First-principles data

Q: What does r2SCAN give for Sn_In-F complex near the a-HfO$_2$/a-In$_2$O$_3$ interface (d$_{int}$ = 3.0 Å (in a-In$_2$O$_3$, from interface #1)) (remark: one site in one model; not checked against measurements)?
A: The binding energy (positive if bound) relative to interstitial F 5.8 Å into the amorphous In$_2$O$_3$, Fermi level at mid-gap of amorphous In$_2$O$_3$ is 0.16 eV and the fluorine binding energy with respect to interstitial F 5.8 Å into amorphous In$_2$O$_3$ (positive = bound), Fermi level at the conduction-band minimum of amorphous In$_2$O$_3$ is 0.16 eV.